Calculated properties

Q: What does hybrid DFT (HSE06) give for Zn replacing Cd in CdPb₂S₆Sn₃ (P1̄) (on 1 of 4 sublattice sites) (remark: doubtful)?
A: The computed largest energy gap near the Fermi level is 0.903 eV and the computed energy separation between the highest filled and lowest empty states is 0.903 eV.